Task: estimate the PBEsol ΔSCF on r2SCAN geometries result for an O atom (bonded to 1 H at 0.99 Å, 1 Ti at 2.04 Å and 2 Hf at 2.25 to 2.51 Å; bonded to the added H; 2.2 Å into the monoclinic HfO2(010) from the electrode's outer plane) at interstitial H (2.1 Å into the monoclinic HfO2(010) from the electrode's outer plane) in a stack of monoclinic HfO2(010) between TiN(001) electrodes with 7.5 more O per nm² (remark: atoms' shifts narrowly missed their lab check; one small model of the interface; the shift's zero is unsure by a few tenths of an eV).
Answer: BE(O 1s) − mean BE(O 1s in defect-free monoclinic HfO2(010), 3–5.5 Å from the metal) 0.49 eV, O 1s binding-energy shift excluding final-state screening, referenced to the average 3 to 5.5 Å from the metal in monoclinic HfO2(010) without the defect 0.53 eV and O 1s final-state shift relative to the mean line of defect-free monoclinic HfO2(010) between 3 and 5.5 Å from the metal -0.04 eV

Q: What does rev-vdW-DF2 give for an antiparallel-stacked MgBr2 bilayer (interlayer sliding, AbC AcB → AbC BaC) (stacking notation starts at the bottom, capitals mark anions) (remark: not checked against measurements; sensitive to the choice of valence shells)?
A: The shear-type domain boundary energy (Frenkel-Kontorova) is 0.400 eV/nm, the line energy of a tensile domain wall in the Frenkel-Kontorova model is 0.653 eV/nm and the width of a tensile stacking boundary according to the Frenkel-Kontorova model is 5.77 nm.

Q: What does r²SCAN give for a V_O–NH complex near the a-SiO2/a-InGaZnO4 interface (model 2) (at a depth of 2.3 Å in amorphous InGaZnO4 from interface 1) (remark: one site in one model; the defect moves or rebonds away from this site; an unsure charge correction; a lower structure may be missing; the passivant doesn't stay bonded at the defect; includes a wider rearrangement of the stack; not checked against measurements)?
A: The binding energy with respect to a gas-phase NH radical (positive when bound) for EF at the valence band edge of amorphous InGaZnO4 is 4.11 eV.

Task: estimate the RPBE//r2SCAN+rVV10 result for the etch step (*O)2(*SiCl)SiCl + Cl2(g) → (*O)2SiCl2 + *SiCl2 (Cl2 breaking the Si-Si dimer bond; O inserted in two of its back bonds) on Si(100)-(2×1), with one Cl on each dimer atom (1.18 nm² cell) (remark: not checked against measurements).
Answer: reactant adsorption energy (negative if bound) 0.09 eV and product energy minus the sum of the isolated reactant energies -1.25 eV

Q: What does rev-vdW-DF2 give for Sc substituted for one N atom 4.3 Å below the TiN(100) surface (Sc shifts off the site during geometry optimization)?
A: The Δz of Sc from the topmost clean-surface atoms (positive outward) is -3.52 Å, the Sc offset from the lattice site is 1.02 Å, the shortest d(Sc–Ti) is 2.12 Å, the shortest d(Sc–N) is 2.21 Å, the net charge on scandium (Bader partitioning) is 0.61 e and the maximum host-atom displacement Δr_max is 0.64 Å.

Task: estimate the HSE06 ΔSCF on r2SCAN geometries result for Hf-site In neighboring Hf-site In (InHf–InHf) in monoclinic HfO2 (charge 0, atom: O with 1 O at 1.50 Å, 1 In at 2.16 Å and 1 Hf at 2.22 Å, 2.2 Å from the defect) (remark: such values missed their lab check).
Answer: O 1s BE shift referenced to the same crystallographic site in the pristine host 2.53 eV and O 1s XPS chemical shift vs. the mean of all oxygen sites in the defect-free crystal 2.27 eV

Q: What does B3LYP-D4/C-PCM give for the second intermediate species in Si–N bond rupture through attack of OH⁻ on Si(NH2)3-NH2 (a molecular model of silicon nitride) in aqueous medium (2 further explicit waters, etchant at 1 mol/L, associative path; at this point: adduct)?
A: The Si–N distance to the leaving group is 2.052 Å, the interatomic distance between Si and O in the new bond is 1.760 Å and the bond angle between the newly attached and departing groups is 178 deg.

Task: estimate the LAK on r2SCAN geometries result for an O atom (bonded to 1 In and 2 Ga; 3.56 Å from the defect) at interstitial H (charge -1; as H on metal; nearest metals Zn at 1.6 Å, Ga at 1.8 Å, In at 3.1 Å, In at 3.3 Å and In at 3.3 Å) in a-InGaZnO (In:Ga:Zn = 3:1:1) (remark: such values missed their lab check; a learned potential made the glass; usually not the lowest form at this charge).
Answer: ¹⁷O NMR quadrupolar coupling parameter C_Q 3.30 MHz

Task: estimate the r²SCAN result for an In atom (with a share of the trapped electrons; neighbours O at 2.11, 2.11, 2.14 and 2.18 Å; nearest metal Zn at 2.91 Å; 4.38 Å from the defect) at interstitial H (charge -1; as a hydroxyl; nearest metals Zn at 2.5 Å, Zn at 2.7 Å, In at 2.8 Å, In at 2.8 Å and In at 2.9 Å) in amorphous In-Zn oxide (In:Zn = 5:1) (remark: such values missed their lab check, which had only other elements; a learned potential made the glass; it may ionize in a larger cell; metals trap two of the electrons, and in HSE06 such forms are almost never as stable as charge +1).
Answer: C_Q (e²qQ/h) of ¹¹⁵In 120 MHz and asymmetry parameter of the nuclear quadrupole interaction 0.33

Task: estimate the HSE06 result for Ga-site Nb (NbGa) in zinc-blende GaP (space group F-43m) (charge +1, spin 1/2, about D2d symmetry, nucleus: P with 4 Ga at 2.35 to 2.36 Å, 5.96 Å from the atom with the most spin, mean of 8 alike) (remark: the isotropic part lacks core polarization).
Answer: A_iso(³¹P) 5.34 MHz and dipolar ³¹P hyperfine coupling T (A∥ = A_iso + 2T) 0.84 MHz

Task: estimate the PBEsol ΔSCF on r2SCAN+rVV10 geometries result for an F atom (bonded to Si; one of 2 alike) of intact adsorbed SiF2 on Ru(0001), with a full layer of H in fcc hollows (coverage 0.99 per nm²) (remark: its lab check passed, but had no case like this; a bond of the surface opens).
Answer: F 1s binding energy (referenced to the Fermi level, calibrated to one measured line) 685.53 eV

Q: What does optB88-vdW//rev-vdW-DF2 give for cyclo[CH(SiCl)CHCHCHCH]* ⟶ cyclo[CH(Si)CHCHCHCH]* + Cl* on Mo5Si3(110) with Si termination (remark: the same calculation in rev-vdW-DF2 missed its lab check)?
A: The barrier height from the adsorbed reactant to the transition state is 0.83 eV.

Q: What does optB86b-vdW on r2SCAN geometries give for Os diffusing by the vacancy mechanism in Ta (space group Im-3m) (substitutional on the Ta site, paired with V_Ta) (remark: not checked against measurements)?
A: The barrier to long-range 3D migration is 2.12 eV, the highest saddle-point energy for solute jumps, relative to the most stable solute–vacancy pair is 2.12 eV and the binding energy of the solute–vacancy pair (positive values mean binding) is 0.28 eV.

Q: What does HSE06 on r2SCAN geometries give for a Ga atom (bonded to 4 O; 3.79 Å from the defect) at an O vacancy (charge +2; the missing O was bonded to 3 Ga; nearest metals Ga at 1.8 Å, Ga at 2.0 Å, Ga at 2.3 Å, Ga at 2.5 Å and Ga at 3.2 Å) in In-Ga-O in the amorphous phase (In:Ga at. ratio 1:5) (remark: such values missed their lab check; a learned potential made the glass; includes a lasting rearrangement of the glass)?
A: The ⁷¹Ga NMR quadrupolar coupling parameter C_Q is 15.3 MHz.

Q: What does B3LYP-D4/C-PCM give for the second transition state in the aqueous cleavage of the Si-N bond of Si(OH)3-NHSiH3 (a cluster model of silicon nitride) by H3PO4 (2 further explicit waters, etchant at 1 mol/L, associative path; at this point: Si-N breaks)?
A: The Si–N distance to the leaving group is 2.541 Å and the abs(ν_imag) is 143 cm^-1.

Q: What does PW6B95-D3(BJ)//ωB97X-D3(BJ) give for the reactant complex of the gas-phase oxidative addition Ir(C2H4)(acac) + CH3CH2I → Ir(C2H4)(C2H5)(acac)I (singlet; acac: acetylacetonate) (remark: not checked against measurements)?
A: The ΔH_298 with respect to the isolated reactants is -134.0 kJ/mol.

Task: estimate the TASK on r2SCAN geometries result for cubic SrTiO3 (Pm-3m) with La on 3.7% of the Sr sites (6.2×10²⁰ cm⁻³) (periodic array of neutral dopants, at the undoped r2SCAN lattice, no spin-orbit coupling) (remark: not checked against measurements; forms that distort the whole host were lower).
Answer: band velocity renormalization v/v_undoped at the Fermi surface (corrected for Brillouin-zone folding) 0.99, Fermi-surface spectral weight of the unfolded band 100 %, fraction of the band's weight on lanthanum at the Fermi surface 0.2 % and host band weight on the substitution site before doping (at the Fermi surface) 0.1 %

Q: What does DD-r2SCAN give for Mn on Ga's site next to Zn on Ga's site in wurtzite GaN (space group P63mc) (in its lowest form at each charge) (remark: not checked against measurements)?
A: The (0/+) thermodynamic transition level above the valence band edge is 1.06 eV, the pressure coefficient of ε(+1/0) − EV is 6 meV/GPa and the d[EC − ε(+1/0)]/dP is 32 meV/GPa.

Q: What does r2SCAN+rVV10 give for a short-circuited V(001)/PbZr0.5Ti0.5O3(001)/V(001) capacitor with a tetragonal P4mm film (16 cation planes thick, ending in (Zr,Ti)O2 below and PbO above, ordered alloy, bcc V strained to fit the film, single domain, polarized toward the top interface, at the interface that the polarization points away from) (remark: not checked against measurements; the electrode is strained by up to 5.3%)?
A: The 2D density of Zr(film)···V(electrode) close contacts is 15.7 per nm², the min. contact length (film Zr to electrode V) is 3.02 Å and the interatomic distance averaged over Zr(film)···V(electrode) contacts is 3.27 Å.

Task: estimate the r²SCAN result for a Ga atom (bonded to 4 O; 3.82 Å from the defect) at interstitial H (charge -1; as H on metal; nearest metals Zn at 1.6 Å, Zn at 1.8 Å, In at 2.6 Å, Ga at 3.1 Å and Ga at 3.4 Å) in a-InGaZnO (In:Ga:Zn = 2:3:1) (remark: such values missed their lab check; a learned potential made the glass; usually not the lowest form at this charge; includes a lasting rearrangement of the glass).
Answer: ⁷¹Ga NMR quadrupolar coupling parameter C_Q -7.9 MHz and asymmetry parameter of the nuclear quadrupole interaction 0.50

Q: What does r2SCAN+rVV10 give for a Zn atom (in C2H5Zn; bonded to C, and to 2 O of the surface) of the adsorbed product of the step O-H* + ZnEt2 → O-ZnEt* + C2H6 on chlorinated α-Al2O3(0001) (5.1 terminal Cl/nm², 5.1 bridging OH/nm²) (at a coverage of 0.73/nm²) (remark: the product may have lower forms)?
A: The internuclear distance of the zinc-carbon bond is 1.94 Å, the shortest Zn(adsorbate)–O(surface) bond length is 2.14 Å, the longest Zn–O bond length to the surface is 2.22 Å and the vertical distance above the highest heavy atom of the adsorbate-free surface is -1.1 Å.

Q: What does r2SCAN on HSE06 geometries give for a vanadium interstitial in zinc-blende Si0.5Ge0.5 (space group F-43m) (an ordered alloy, charge 0, spin 1/2, about C3v symmetry, nucleus: Si with 4 Ge at 2.40 Å, 9.93 Å from the atom with the most spin, mean of 3 alike) (remark: the ground state is unsure; the isotropic part lacks core polarization)?
A: The ²⁹Si isotropic hyperfine coupling constant is 5.81 MHz and the ²⁹Si anisotropic HFCC A_aniso (A∥ = A_iso + 2A_aniso) is -0.23 MHz.

Q: What does r²SCAN give for a Zn atom (with a share of the trapped electrons; neighbours O at 1.92, 1.95 and 2.33 Å; nearest metal In at 2.51 Å; 2.68 Å from the defect) at interstitial H (charge -1; as a hydroxyl; nearest metals Zn at 2.5 Å, Zn at 2.6 Å, Zn at 2.7 Å, Zn at 2.7 Å and In at 2.9 Å) in In-Zn-O in the amorphous phase (In:Zn at. ratio 1:3) (remark: not checked against measurements; a learned potential made the glass; it may ionize in a larger cell; metals trap two of the electrons, and in HSE06 such forms are almost never as stable as charge +1; includes a lasting rearrangement of the glass; without the cell's charged background, about 0.2 eV higher per unit of positive charge; with the core hole its sign may differ)?
A: The initial-state Zn 1s core-level binding energy shift relative to the Zn average in the defect-free film is 0.84 eV and the change in the atom's initial-state Zn 1s binding energy on introducing the defect is 0.55 eV.

Q: What does r²SCAN give for the 12 O atoms (those within 4 Å of the defect) at an O vacancy (charge +2; the missing O was bonded to 3 Ga; nearest metals Ga at 1.8 Å, Ga at 2.0 Å, Ga at 2.4 Å, Ga at 3.2 Å and Ga at 3.2 Å) in Ga-Zn-O in the amorphous phase (Ga:Zn at. ratio 5:1) (remark: not checked against measurements; a learned potential made the glass; without the cell's charged background, about 0.2 eV higher per unit of positive charge)?
A: The average initial-state O 1s core-level binding energy shift relative to the same atoms in the defect-free structure is 0.08 eV.

Task: estimate the r2SCAN+rVV10//rev-vdW-DF2 result for *MoO2Cl2 → *MoOCl2 + *O on CO*-precovered Mo(110), 7.1 CO* nm⁻² (1.12 nm² surface supercell) (remark: the same calculation in rev-vdW-DF2 missed its lab check on clean surfaces' barriers).
Answer: Ea,app (from the gas-phase reactant) -3.86 eV and ΔETS relative to the clean surface (gas-phase reference for both) 1.35 eV

Task: estimate the r2SCAN+rVV10//rev-vdW-DF2 result for the reaction ZrCpCl* → Zr(Cp)* + Cl* on Al-terminated D023-ZrAl3(110) (remark: the same calculation in rev-vdW-DF2 missed its lab check).
Answer: barrier height from the adsorbed reactant to the transition state 0.61 eV

Q: What does HSE06 give for Zn-site Mo (MoZn) in B4 ZnO (charge +2, spin 1, about C3v symmetry, nucleus: Zn with 4 O at 1.96 to 2.03 Å, 3.45 Å from the atom with the most spin, mean of 3 alike) (remark: the isotropic part lacks core polarization)?
A: The ⁶⁷Zn A-tensor principal value closest to zero is 4.14 MHz, the zinc-67 hyperfine interaction along the principal axis of intermediate coupling strength is 4.16 MHz and the zinc-67 hyperfine interaction along the principal axis of strongest coupling is 4.92 MHz.

Q: What does HSE06 give for Er on Te's site in α-TeO2 (space group P41212) (remark: a charge may not be stable; not checked against measurements)?
A: The highest stable charge q is 3 e.

Task: estimate the r²SCAN result for O at the Σ5 (210)[001] symmetric tilt grain boundary in fcc Al (most stable site, one solute atom per 0.89 nm²).
Answer: solute-to-nearest-Al distance for the O solute 1.88 Å and Voronoi volume VV of solute O 11.0 Å³

Q: What does RPBE//r2SCAN+rVV10 give for the ZrN(100) surface carrying 1.2 adsorbed bromine atoms per nm², with no adsorbates beforehand (surface unit cell of 0.84 nm²)?
A: The work function (WF) is 3.50 eV and the Δφ vs. the unmodified surface is 1.38 eV.

Task: estimate the r2SCAN+rVV10//rev-vdW-DF2 result for Al(CH2CHCH2)Cl(a) → AlCl(a) + CH2CHCH2(a) at the Al-terminated NiAl(100) surface (remark: the same calculation in rev-vdW-DF2 missed its lab check; the saddle has no imaginary mode on a rigid slab; the barrier may be too low, as DFT didn't follow the whole path).
Answer: barrier height from the adsorbed reactant to the transition state 0.26 eV

Q: What does rev-vdW-DF2 give for MoS2 (space group P63/mmc) (2H, tensile loading ∥ [10-10], uniaxial stress state)?
A: The true stress at 1% tensile strain is 2.02 GPa, the true stress at 2.5% tensile strain is 4.82 GPa, the true stress at 5% tensile strain is 9.02 GPa, the true stress at 7.5% tensile strain is 12.6 GPa, the true stress at 10% tensile strain is 15.7 GPa and the true stress at 12.5% tensile strain is 18.3 GPa.